Computed values

1. CaC2-type BaO₂, Al_O, 1 of 32 replaced: DD-r²SCANH total spin moment per cell 1 Bohr magnetons, highest spin magnetic moment among all atomic sites 0.048 Bohr magnetons
2. MoO₂Cl₂, N_O (site 2 of 2) in a sheet, 25% N-doped: DFT-r2SCAN total spin moment per cell 1 Bohr magnetons, highest spin magnetic moment among all atomic sites 0.433 Bohr magnetons
3. trigonal ordered InP₀.₅As₀.₃₇₅Sb₀.₁₂₅ (P3m1, #156), v_P[0] (site 3 of 4), 48-atom simulation cell: DFT-HSE06 (remark: doubtful) total spin moment per cell 0.500 Bohr magnetons, highest spin magnetic moment among all atomic sites 0.128 Bohr magnetons
4. tetragonal MnPtNi₂ (I-4m2, #119), Cu_Mn, 1 of 8 replaced: DFT-r2SCAN (remark: doubtful) total spin moment per cell 7.724 Bohr magnetons